## Ca3Y3P3TeS2 (Cm)
GGA-PBEsol results
remark: doubtful
average high-frequency dielectric constant: 9.946
directionally averaged long-wavelength refractive index: 3.154

## monoclinic magnesium aluminum gallium oxide MgAlGaO$_4$ (Cm)
GGA-PBEsol results
average high-frequency dielectric constant: 3.541
directionally averaged long-wavelength refractive index: 1.882

## rhombohedral AlB$_2$LaO$_6$ (R$\bar{3}$)
GGA-PBEsol results
average high-frequency dielectric constant: 3.516
directionally averaged long-wavelength refractive index: 1.875

## monoclinic BiCaO$_4$Sb (Cm)
GGA-PBEsol results
average high-frequency dielectric constant: 5.144
directionally averaged long-wavelength refractive index: 2.268

## monoclinic zinc cadmium vanadium oxide ZnCdV$_2$O$_7$ (C2)
GGA-PBEsol results
average high-frequency dielectric constant: 5.045
directionally averaged long-wavelength refractive index: 2.246

## AlSb (F-43m)
GGA-PBEsol results
remark: doubtful
average high-frequency dielectric constant: 11.93
directionally averaged long-wavelength refractive index: 3.454
observed: electronic permittivity = 9.88 (zincblende, 300 K), refractive index = 3.14 (long-wavelength electronic limit)

## rhombohedral O$_3$SbSr (R3)
GGA-PBEsol results
average high-frequency dielectric constant: 4.620
directionally averaged long-wavelength refractive index: 2.150
optical birefringence (extraordinary minus ordinary): -0.237

## cubic sodium gallium hydride Na$_3$GaH$_6$ (Fm$\bar{3}$m)
SG4 results
remark: doubtful
average high-frequency dielectric constant: 3.895
directionally averaged long-wavelength refractive index: 1.974

## orthorhombic ordered BaS$_{0.25}$Se$_{0.75}$ (Pmmm)
GGA-PBEsol results
average high-frequency dielectric constant: 5.373
directionally averaged long-wavelength refractive index: 2.318

## orthorhombic Ge$_2$HfO$_8$Si (Immm)
GGA-PBEsol results
average high-frequency dielectric constant: 4.378
directionally averaged long-wavelength refractive index: 2.092

## monoclinic Na$_2$S$_4$SbSc (P2/m)
GGA-PBEsol results
average high-frequency dielectric constant: 8.045
directionally averaged long-wavelength refractive index: 2.836

## Mg2Cd3STe4 (Imm2)
GGA-PBEsol results
remark: doubtful
average high-frequency dielectric constant: 7.155
directionally averaged long-wavelength refractive index: 2.675

## monoclinic AgCl$_2$F$_4$FrSn (C2)
GGA-PBEsol results
average high-frequency dielectric constant: 2.471
directionally averaged long-wavelength refractive index: 1.572

## trigonal As$_6$BrCa$_4$ClO$_{24}$Pb$_6$ (P$\bar{3}$)
GGA-PBEsol results
average high-frequency dielectric constant: 4.335
directionally averaged long-wavelength refractive index: 2.082
optical birefringence (extraordinary minus ordinary): 0.036

## tetragonal GeHf$_2$O$_8$Si (I$\bar{4}$m2)
GGA-PBEsol results
average high-frequency dielectric constant: 4.123
directionally averaged long-wavelength refractive index: 2.031
optical birefringence (extraordinary minus ordinary): 0.088

## Ca4ZnCdN4 (Cmmm)
GGA-PBEsol results
remark: doubtful
average high-frequency dielectric constant: 6.986
directionally averaged long-wavelength refractive index: 2.643

## monoclinic O$_6$SbSrV (Cm)
GGA-PBEsol results
average high-frequency dielectric constant: 4.605
directionally averaged long-wavelength refractive index: 2.146

## orthorhombic BiCs$_4$Cu$_2$Sb (Amm2)
N12 results
remark: doubtful
average high-frequency dielectric constant: 7.357
directionally averaged long-wavelength refractive index: 2.712

## tetragonal aluminum tin telluride Al$_2$SnTe (I$\bar{4}$2d)
GGA-PBEsol results
remark: doubtful
average high-frequency dielectric constant: 13.68
directionally averaged long-wavelength refractive index: 3.699

## monoclinic BeGaN$_3$Si (Cc)
GGA-PBEsol results
average high-frequency dielectric constant: 4.994
directionally averaged long-wavelength refractive index: 2.235

## Rb2TiBr4I2 (C2/m)
GGA-PBEsol results
remark: doubtful
average high-frequency dielectric constant: 5.029
directionally averaged long-wavelength refractive index: 2.243

## monoclinic Al$_3$InP$_3$Sb (Pm)
GGA-PBEsol results
remark: doubtful
average high-frequency dielectric constant: 10.20
directionally averaged long-wavelength refractive index: 3.194

## monoclinic Cu$_3$NaS$_2$SeTeZr (Cm)
GGA-PBEsol results
average high-frequency dielectric constant: 7.390
directionally averaged long-wavelength refractive index: 2.719

## rhombohedral BaGe$_7$P$_{12}$ (R$\bar{3}$)
GGA-PBEsol results
remark: doubtful
average high-frequency dielectric constant: 14.21
directionally averaged long-wavelength refractive index: 3.769

## orthorhombic BiCa$_2$O$_6$P (Cmc2$_1$)
GGA-PBEsol results
average high-frequency dielectric constant: 3.662
directionally averaged long-wavelength refractive index: 1.914

## orthorhombic Cs$_4$Li$_2$Na$_2$Se$_3$Te (Fmm2)
GGA-PBEsol results
average high-frequency dielectric constant: 4.438
directionally averaged long-wavelength refractive index: 2.107

## monoclinic CuSScSe (Cm)
r²SCAN+D3(BJ)-ATM results
average high-frequency dielectric constant: 10.00
directionally averaged long-wavelength refractive index: 3.163

## triclinic H$_{12}$LiNa$_3$O$_{24}$Si$_8$ (P1)
r²SCAN+D3(BJ) results
average high-frequency dielectric constant: 2.303
directionally averaged long-wavelength refractive index: 1.518

## rock-salt caesium fluoride (Fm$\bar{3}$m)
GGA-PBEsol results
average high-frequency dielectric constant: 2.425
directionally averaged long-wavelength refractive index: 1.557
optical birefringence (extraordinary minus ordinary): 0.000
observed: electronic permittivity = 2.16, refractive index = 1.477 (cubic, single crystal, at 589 nm, 298 K)

## Mg2GaPN4 (Pmn21)
GGA-PBEsol results
average high-frequency dielectric constant: 4.726
directionally averaged long-wavelength refractive index: 2.174

## orthorhombic Al$_2$GaInP$_3$Sb (Amm2)
GGA-PBEsol results
remark: doubtful
average high-frequency dielectric constant: 10.72
directionally averaged long-wavelength refractive index: 3.274

## monoclinic In$_3$S$_5$SeY$_3$ (Cm)
r²SCAN results
remark: doubtful: this method may have relaxed the cell to another structure than the given one
average high-frequency dielectric constant: 7.169